{"compound": "reaction TiCpCl3* → TiCpCl2* + Cl* on Al-terminated Al3Ti(110) precovered with 2.9 CH3CH(CH2)CH3 per nm²", "system": "1.4 nm² cell", "method": "optB88-vdW//rev-vdW-DF2", "remark": "the same calculation in rev-vdW-DF2 missed its lab check on clean surfaces' barriers; the program warned about an electronic state; the layer rearranges into a higher form than its reference, and a lower one may exist; the search may have missed a lower arrangement of the layer", "activation energy from the adsorbed reactant [eV]": 0.49}
{"compound": "monoclinic ZrO2", "space_group": "P21/c", "system": "Ge on Zr's site next to Ta on Zr's site, charge 0, spin 1/2, about C1 symmetry, nucleus: Ta with 7 O at 1.96 to 2.25 Å, part of the defect, 3.89 Å from the atom with the most spin", "method": "hybrid DFT (HSE06)", "remark": "this charge is never the stable one", "N↑ − N↓ in the atom's Voronoi cell [electrons]": 0.008, "integrated d spin density inside the atomic PAW sphere [electrons]": 0.008}
{"compound": "polar orthorhombic (Pca21) ZrO2 with Sc on 12.5% of the cation sites and compensating vacancies on 3.12% of the O sites", "system": "(001) film at +2% biaxial strain, one quasi-random Zr28Sc4O62 cell", "method": "DFT (LDA)", "remark": "not checked against measurements", "⟨ε^S⟩, static relative permittivity": 30.6, "out-of-plane static dielectric constant at fixed strain": 39.6, "ε∞ (mean)": 5.37, "long-axis (a) static dielectric constant, strain-clamped": 22.4, "clamped static relative permittivity along b": 29.8, "static dielectric constant parallel to the polarization axis c at constant strain": 39.6}
{"compound": "h-BN", "space_group": "P63/mmc", "system": "B on N's site next to N on B's site, at the measured lattice, charge 0", "method": "DFT (r2SCAN)", "remark": "such values missed their lab check, which had only other elements", "B 1s EB(defective) − EB(pristine) in the initial-state picture for an atom 1.1 Å from the defect centre [eV]": -1.45, "B 1s EB(defective) − EB(pristine) in the initial-state picture for an atom 1.4 Å from the defect centre [eV]": 0.33, "B 1s EB(defective) − EB(pristine) in the initial-state picture for an atom 2.1 Å from the defect centre [eV]": -1.07, "B 1s EB(defective) − EB(pristine) in the initial-state picture for an atom 2.7 Å from the defect centre [eV]": -0.79, "B 1s EB(defective) − EB(pristine) in the initial-state picture for an atom 3.1 Å from the defect centre [eV]": 0.51, "B 1s EB(defective) − EB(pristine) in the initial-state picture for an atom 3.2 Å from the defect centre [eV]": 0.64}
{"compound": "fluorinated (-111) facet of m-ZrO2 carrying 18.0 F per square nanometre", "system": "reaction Zr(OCH3)2* + 2 F* → Zr vacancy + ZrF2(OCH3)2(g) at a top Zr atom (originally bonded to 6 F; already out on the surface, 6.4 Å from its lattice site), in a rebuilt form of the surface, 1.33 nm² cell", "method": "r2SCAN+rVV10", "remark": "not checked against measurements; includes a rearrangement of the surface; the surface has many rebuilt forms, and lower ones may exist; the surface is metastable, as it has a lower form", "E_des of the etch product [eV]": 3.37}
{"compound": "hydroxylated α-cristobalite SiO2(101) (4.9 OH/nm², single silanols)", "system": "etch step (*NH)SiF3 + HF(g) → *NH2 + SiF4(g) (HF breaking the last Si-N back bond), 1.63 nm² cell", "method": "r2SCAN+rVV10", "remark": "the reference surface relaxed to a lower form", "outward surface dipole change per cell from before to after the step, with any gas-phase product removed [e Å]": 0.23}
{"compound": "the reaction Co(CO)3(NO)* → Co(CO)2(NO)* + CO* on Co/Si-terminated CoSi(100) precovered with 13.7 Si per nm²", "system": "1.17 nm² cell", "method": "optB88-vdW//rev-vdW-DF2", "remark": "the same calculation in rev-vdW-DF2 missed its lab check on clean surfaces' barriers; an adsorbed state may be short-lived", "activation energy from the adsorbed reactant [eV]": 0.49}
{"compound": "amorphous InGaO_x (In/Ga = 1/5)", "system": "O atom (bonded to 1 In and 2 Ga; 3.27 Å from the defect) at an O vacancy holding one H (charge -1; as H on metal; the missing O was bonded to 1 In and 2 Ga; nearest metals In at 1.8 Å, Ga at 2.0 Å, Ga at 2.2 Å, Ga at 3.3 Å and Ga at 3.5 Å)", "method": "LAK on r2SCAN geometries", "remark": "such values missed their lab check; a learned potential made the glass; metals trap two of the electrons, and in HSE06 such forms are almost never as stable as charge +1", "NQCC C_Q for ¹⁷O [MHz]": -2.56}
{"compound": "W", "space_group": "No. 229", "system": "periodically ordered alloy containing 1 Y_W per 16 W lattice sites, neutral W15Y cell of symmetry Pm-3m", "method": "RPBE", "mean lattice parameter ⟨a⟩ (host-cell basis) [angstrom]": 3.224}
{"compound": "Fe on Ga's site near the interface of amorphous Al2O3 on amorphous InGa3Zn2O8", "system": "0.4 Å into the amorphous InGa3Zn2O8 from interface 1, at a site bonded to 4 O", "method": "DFT (r2SCAN)", "remark": "one site in one model; shallow levels aren't counted; includes a wider rearrangement of the stack", "preferred charge state for a Fermi level at the valence band top of amorphous InGa3Zn2O8 [e]": 3, "q at EF = E_CBM of amorphous InGa3Zn2O8 [e]": 0.00}
{"compound": "SiCl3OCH(CH3)2(ads) → CH3CH(CH3)O(ads) + SiCl3(ads) on C54-TiSi2(131), Si/Ti-terminated, Miller indices referred to axes a < b < c", "method": "optB88-vdW//rev-vdW-DF2", "remark": "not checked against measurements", "ΔE_rxn (species adsorbed separately) [eV]": -1.77}
{"compound": "the reaction Ir(MeCp)(chd)* → Ir(MeCp)* + chd* on Ir(211) precovered with 1.6 (MeCp) per nm²", "system": "1.82 nm² cell, chd: 1,3-cyclohexadiene", "method": "rev-vdW-DF2", "remark": "this method missed its lab check on clean surfaces' barriers; an adsorbate's ring lies on the surface, and has nearly left its metal", "activation energy from the adsorbed reactant [eV]": 1.28}
{"compound": "a single Fe adatom at a B step (with a triangular microfacet) of Cu(111)", "method": "r2SCAN+rVV10", "relative energy of the lower-edge step site (terrace = 0) [eV]": -0.792}
{"compound": "B1 MgO", "system": "nitrogen-for-oxygen substitution neighboring a lithium-for-magnesium substitution, charge 0, spin 1, about C2v symmetry, nucleus: Mg with 5 O at 2.03 to 2.12 Å and 1 N at 2.19 Å, 2.19 Å from the atom with the most spin, mean of 4 alike", "method": "r2SCAN on HSE06 geometries", "remark": "the sign means little, as η is near 1", "CQ(²⁵Mg) [MHz]": 1.10}
{"compound": "fivefold site on the (01-12) surface of GaF3", "system": "ligand transfer F* + Hhfac → hfac* + HF, which hands hfac to a top Ga atom (originally bonded to 5 F), 2.01 nm² cell", "method": "r2SCAN+rVV10", "oxygen-gallium distance in the transition-state geometry, for the bond that forms [angstrom]": 1.91, "hydrogen-fluorine distance in the transition-state geometry, for the bond that forms [angstrom]": 0.97, "interatomic H-O distance in the activated complex (bond cleaved by the reaction) [angstrom]": 1.49, "interatomic F-Ga distance in the activated complex (bond cleaved by the reaction) [angstrom]": 2.21, "lower limit of the imaginary vibrational frequency at the transition state [cm-1]": 124}
{"compound": "Si(111) surface with each topmost Si atom capped by a single OH", "system": "etch step (*Si)3Si(OH) + HF(g) + HF(g) → (*Si)2SiF(OH) + *SiH + HF(g) (HF breaking the Si-Si back bond, with a second HF as the proton's relay), 1.15 nm² cell", "method": "RPBE//r2SCAN+rVV10", "remark": "r2SCAN+rVV10 missed its lab check on barriers", "activation energy Ea with respect to the adsorbed reactant state [eV]": 2.06, "ETS (relative to separated reactants) [eV]": 1.23, "backward activation energy Ea,b (adsorbed products as reference) [eV]": 1.39}
{"compound": "the aqueous cleavage of the Al-N bond of Al(OH)F(H2O)-NHAl(OH)2(H2O) (a cluster model of AlN) by water", "system": "3 further explicit waters, in pure water, hydrolysis", "method": "LC-ωPBE-D3(BJ)/SMD//B3LYP-D4", "remark": "this method missed its lab check; includes the metal's uptake of water; the metal may hold too few waters; forms with a further bridge, which can be much lower, were left out", "reactant-complex free energy at 25 °C, referenced to the free reactants [kJ mol⁻¹]": -13.2, "ΔG‡ (Al–N cleavage, 25 °C, vs. separated reactants) [kJ mol⁻¹]": 42.4, "Gibbs free energy of the product complex relative to the separated reactants at 25 °C [kJ mol⁻¹]": -61.6}
{"compound": "the reaction Al(C2H5)2(Cp)* → Al(C2H5)2* + (Cp)* on Al/Cu-terminated η2-CuAl(001) (axes b < c < a)", "method": "harmonic transition-state theory on optB88-vdW//rev-vdW-DF2", "remark": "the same calculation in rev-vdW-DF2 missed its lab check on barriers", "log10 of the reverse rate constant in s⁻¹ at 300 °C, per site at unit coverages": 6.3, "log10 of the reactive sticking coefficient at 300 °C": 0.0}
{"compound": "gas-phase dissociative electron attachment e⁻ + Si(OMe)3(Me-amd) → Si(OMe)2(Me-amd) + OCH3⁻", "system": "Me-amd: N,N'-dimethylacetamidinato", "method": "r2SCAN-D4//ωB97X-D3(BJ)", "remark": "not checked against measurements", "thermochemical threshold at 0 K [eV]": 3.04}
{"compound": "wurtzite AlN", "space_group": "No. 186", "system": "zinc-for-aluminum substitution neighboring a magnesium-for-aluminum substitution, charge +1, spin 3/2, about C1 symmetry, nucleus: N with 2 Al at 1.87 Å, 1 Zn at 2.00 Å and 1 Mg at 2.04 Å, 3.31 Å from the atom with the most spin", "method": "hybrid DFT (HSE06)", "remark": "the ground state is unsure", "principal component of A(¹⁴N) with the smallest absolute value [MHz]": -3.04, "principal component of A(¹⁴N) with the second-largest magnitude [MHz]": -4.37, "largest-magnitude principal value of the ¹⁴N hyperfine tensor [MHz]": 21.3, "core-polarization correction to the ¹⁴N Fermi-contact hyperfine coupling [MHz]": -8.94}
{"compound": "Si0.5Ge0.5(100)-(2×1) at 1 ML H coverage (one H on each dimer atom)", "system": "band of the symmetric Hf-N stretch of N bonded to two C and Hf (mixed with the rock of CH3 bonded to N; symmetric N-C stretch of CH3 bonded to N; one mode per cell) at the reacting site after the step Si-H* + Hf(NMe2)4 → Si-Hf(NMe2)3* + HNMe2, 1.2 nm² cell", "method": "rev-vdW-DF2", "remark": "one random arrangement of the alloy; the product may have lower forms", "harmonic vibrational wavenumber ν̃ [cm-1]": 524}
{"compound": "interstitially incorporated Au in amorphous HfO2", "system": "charge +1, mean over cells", "method": "DFT (r2SCAN)", "remark": "a learned potential made the glass", "Bader charge of Au at the transition state of migration [e]": 0.35, "transition-state total magnetic moment for migration [μB]": 0.0, "shortest interatomic distance to Au at the migration transition state [angstrom]": 2.07, "glass strain energy at the top of the migration barrier [eV]": 2.65}
{"compound": "reaction Zr(C2H5)F3* → Zr(C2H4)F3* + H* on Al-terminated D023-ZrAl3(110)", "method": "rev-vdW-DF2", "remark": "the barrier may be too low, as DFT didn't follow the whole path", "stretched C-H bond length in the TS geometry (bond breaking) [angstrom]": 1.60, "transition-state imaginary-mode wavenumber with immobile slab atoms, sign dropped [cm-1]": 571, "ΔE_ZPE‡ for the forward reaction [eV]": -0.12}
{"compound": "α-Al2O3", "space_group": "R-3c", "system": "Cl on O's site next to Ga on Al's site, charge +2, spin 1/2, about C1 symmetry, nucleus: Al with 5 O at 1.77 to 2.04 Å and 1 Cl at 2.27 Å, 2.01 Å from the atom with the most spin", "method": "r2SCAN on HSE06 geometries", "²⁷Al CQ [MHz]": 6.95, "N↑ − N↓ in the atom's Voronoi cell [electrons]": -0.005}